Computed values

Ge-Ge scission by OH⁻(aq) (Ge model cluster: Ge(GeH3)(OH)2-GeH3), 4 extra explicit H2O, [etchant] = 1 M, associative pathway
functional: r2SCAN-D4/SMD//B3LYP-D4
remark: this method missed its lab check
ΔG(separated reactants → product complex) at 25 °C: -4.2 kJ/mol

aqueous reaction Si(NHSiH3)2(NH2)-NHSiH3 + H3PO4 + H3O⁺ (Si–N cleavage, silicon nitride cluster model), 3 additional explicit water molecules, 1 M preassociated etchant, associative pathway
functional: ωB97M-V/C-PCM//B3LYP-D4
remark: this method missed its lab check
ΔG(separated reactants → product complex) at 25 °C: -70.8 kJ/mol

hydrolysis of the Si–O bond in the SiO2 cluster model SiF3-OSiH3 by H2O in aqueous solution, etchant at 1 mol/L, no additional explicit waters, associative path
functional: PBE0-D3(BJ)/SMD//B3LYP-D4
remark: this method missed its lab check
ΔG(separated reactants → product complex) at 25 °C: 17.8 kJ/mol

the aqueous cleavage of the Al-O bond of Al(OH)2(H2O)-OSi(OH)3 (a cluster model of a silicate of Al) by acetic acid, 3 further explicit waters, etchant at 1 mol/L, a path on which the metal first binds the new group
functional: r2SCAN-D4/SMD//B3LYP-D4
remark: this method missed its lab check; includes the metal's uptake of water; the metal may hold too few waters; forms with a further bridge, which can be much lower, were left out
ΔG(separated reactants → product complex) at 25 °C: -17.4 kJ/mol

splitting of the silicon model compound SiH(SiH3)2-SiH3 at the Si-Si bond by the OH⁻ anion in water, 1 additional explicit water molecule(s), etchant 1 mol/L, associative pathway
functional: DLPNO-CCSD(T)/CBS//B3LYP-D4 plus ωB97M-V/SMD solvation
remark: this method missed its lab check; with so few waters the separated reactants lie too high, so the etchant seems too reactive
ΔG(separated reactants → product complex) at 25 °C: -65.5 kJ/mol

In–As bond cleavage in In(OH)2(H2O)-AsH2 (a cluster model of InAs) by HF in aqueous solution, plus 3 explicit H2O, etchant conc. 1 M, route beginning with attachment of the incoming group to the metal
functional: PBE0-D3(BJ)/SMD//B3LYP-D4
remark: this method missed its lab check; includes the metal's uptake of water; the metal may hold too few waters
ΔG(separated reactants → product complex) at 25 °C: 34.6 kJ/mol

Ge-Si bond breaking by OH⁻(aq) in SiGe modeled as a Ge(SiH3)(OH)F-SiH3 cluster, 3 extra explicit H2O, [etchant] = 1 M, associative pathway
functional: r2SCAN-D4/SMD//B3LYP-D4
remark: this method missed its lab check
ΔG(separated reactants → product complex) at 25 °C: -46.6 kJ/mol

breaking of the In-O bond by HCl(aq) in indium silicate modeled as the cluster In(OH)2(H2O)-OSi(OH)3, 3 extra explicit H2O, [preassociated etchant] = 1 M, via initial coordination of the entering group to the metal
functional: ωB97M-V/C-PCM//B3LYP-D4
remark: this method missed its lab check; includes the metal's uptake of water; the metal may hold too few waters; forms with a further bridge, which can be much lower, were left out
ΔG(separated reactants → product complex) at 25 °C: -95.3 kJ/mol

HF-mediated scission of the B–N bond in B(NH2)2–NHB(NH2)2 in water (boron nitride cluster model), 3 extra explicit H2O, [etchant] = 1 M, associative pathway
functional: r2SCAN-D4/SMD//B3LYP-D4
remark: this method missed its lab check
ΔG(separated reactants → product complex) at 25 °C: -52.8 kJ/mol

aqueous Si(GeH3)(OH)2-GeH3 + F⁻ reaction (Si–Ge cleavage, SiGe cluster model), 1 additional explicit water molecule(s), etchant 1 mol/L, associative pathway
functional: LC-ωPBE-D3(BJ)/SMD//B3LYP-D4
remark: this method missed its lab check; with so few waters the separated reactants lie too high, so the etchant seems too reactive
ΔG(separated reactants → product complex) at 25 °C: -81.9 kJ/mol

the aqueous cleavage of the Si-O bond of Si(OSiH3)(OH)2-OSiH3 (a cluster model of SiO2) by HF with H3PO4, 3 further explicit waters, etchant at 1 mol/L, its parts already together, associative path
functional: ωB97M-V/SMD//B3LYP-D4
remark: this method missed its lab check
ΔG(separated reactants → product complex) at 25 °C: 15.5 kJ/mol

Si-N bond breaking by aqueous N(CH3)4⁺/OH⁻ etchant in the Si nitride model cluster Si(NH2)2(OH)-NH2, 3 additional explicit water molecules, 1 M preassociated etchant, associative pathway
functional: ωB97M-V/C-PCM//B3LYP-D4
remark: this method missed its lab check
ΔG(separated reactants → product complex) at 25 °C: -54.2 kJ/mol

the aqueous cleavage of the Si-Si bond of SiH(SiH3)2-SiH3 (a cluster model of silicon) by HF2⁻, 2 further explicit waters, etchant at 1 mol/L, associative path
functional: LC-ωPBE-D3(BJ)/SMD//B3LYP-D4
remark: this method missed its lab check
ΔG(separated reactants → product complex) at 25 °C: -39.7 kJ/mol

Si nitride Si-N scission by HF (Si(NH2)2(OH)-NHSiH3 cluster, aqueous phase), etchant at 1 mol/L, no additional explicit waters, associative path
functional: r2SCAN-D4/SMD//B3LYP-D4
remark: this method missed its lab check
ΔG(separated reactants → product complex) at 25 °C: -73.2 kJ/mol

Ge-Ge scission by HF2⁻(aq) (Ge model cluster: Ge(GeH3)(OH)2-GeH3), 1 additional explicit water molecule(s), etchant 1 mol/L, associative pathway
functional: ωB97M-V/SMD//B3LYP-D4
remark: this method missed its lab check; with so few waters the separated reactants lie too high, so the etchant seems too reactive
ΔG(separated reactants → product complex) at 25 °C: -15.0 kJ/mol

Hf-N cleavage by aqueous HF2⁻ etchant on surface-oxidized Hf nitride (surface cluster model HfF3-NHHf(OH)3), plus 3 explicit H2O, etchant conc. 1 M, route beginning with attachment of the incoming group to the metal
functional: ωB97M-V/C-PCM//B3LYP-D4
remark: this method missed its lab check; includes the metal's uptake of water; the metal may hold too few waters; forms with a further bridge, which can be much lower, were left out
ΔG(separated reactants → product complex) at 25 °C: -397.9 kJ/mol